Calculations on Ta3NbS8 [Immm] with HISS (remark: doubtful: the cell and its end members may not have kept one structure) yield a mixing enthalpy with respect to P42/mnm NbS2 and P42/mnm TaS2 of -3.219 meV per atom.